Formula, Symmetry, Case, Method, Remark, Result
Ru, P63/mmc, "W_Ru-N_i pair, supercell size: 96 sites", PBEsol on rescaled r2SCAN geometries, not checked against measurements, E_b of the most stable configuration found (E_b > 0 for attraction) 0.326 eV
monoclinic HfO2, P21/c, "Te on O's site, charge +2, on the O site with 3 Hf at 2.04 to 2.14 Å, atom: Hf with 6 O at 2.02 to 2.44 Å and 1 Te at 2.60 Å, 2.5 Å from the defect", r2SCAN ΔSCF, "such values missed their lab check, which had only other elements; the frozen core may make Hf's shifts 10 to 20% too large", initial-state Hf 4f binding-energy shift with respect to the pristine crystal 0.36 eV
luzonite-type Ga3AlAs4, -, "substitutional molybdenum impurity at the aluminum site (Mo(Al)), ordered alloy", DFT-HSE06, -, "nearest-neighbour Mo–As distance, charge state +1 2.47 Å; displacement of Mo from the lattice site in charge state +1 0.02 Å; nearest-neighbour Mo–As distance, charge state 0 2.46 Å; displacement of Mo from the lattice site in charge state 0 0.01 Å; nearest-neighbour Mo–As distance, charge state -1 2.44 Å; displacement of Mo from the lattice site in charge state -1 0.01 Å"
amorphous InZnO_x (In/Zn = 2/1), -, "O atom (bonded to 3 In and 1 Zn; 3.08 Å from the defect) at interstitial H (charge -1; as a hydroxyl; nearest metals Zn at 2.4 Å, Zn at 2.7 Å, Zn at 2.7 Å, In at 2.8 Å and In at 2.9 Å)", DFT-r2SCAN, "not checked against measurements; a learned potential made the glass; it may ionize in a larger cell; metals trap two of the electrons, and in HSE06 such forms are almost never as stable as charge +1; includes a lasting rearrangement of the glass; without the cell's charged background, about 0.2 eV higher per unit of positive charge; with the core hole its sign may differ", "initial-state O 1s binding energy relative to the average for oxygen in the defect-free film 0.15 eV; initial-state contribution to the O 1s binding energy shift, referenced to the same atom with no defect present -0.04 eV"
4H-SiC, P63mc, "complex formed by a substitutional titanium impurity at the silicon site and interstitial carbon (Ti(Si)–C(i)), 4H polytype, charge 0, on the Si site with 4 C at 1.88 to 1.89 Å and the C site with 4 Si at 1.89 Å, atom: C with 1 C at 1.34 Å, 1 Si at 1.73 Å and 1 Ti at 2.01 Å, part of the defect", HSE06 ΔSCF on r2SCAN geometries, "such values missed their lab check; less sure, as charge may have moved towards the hole", C 1s core-level binding energy shift relative to the average over C sites in the perfect crystal 0.69 eV
S on Si's site near the interface of pseudomorphic Si0.75Ge0.25 on Si(001), -, "2.1 Å into the Si0.75Ge0.25 from interface 1, at a site bonded to 4 Si, Fermi level at the VBM of Si0.75Ge0.25, against orthorhombic S8 and Si", HISS, one site in one model; not checked against measurements, "ΔE_f, charge state +2 0.55 eV; ΔE_f, charge state +1 0.93 eV; ΔE_f, charge state 0 1.99 eV"
formation of 2 O* from surface-bound O2 on the (111) facet of Rh with PF3 already adsorbed at an areal density of 3.0 nm⁻², -, slab cell with a surface area of 1.01 nm², harmonic transition-state theory on RPBE//rev-vdW-DF2, any barrier to entering the layer is left out, "log10(s_r) at 300 °C, with s_r the reactive sticking coefficient without blocking by the layer 0.0"
B4 ZnO, -, "substitutional aluminum impurity at the zinc site (Al(Zn)), charge +1, C3v symmetry, local vibrational mode: the 5th highest of 5, in a phonon gap", DFT-r2SCAN, "its lab check passed, but had no case like this", harmonic frequency ω 303 1/cm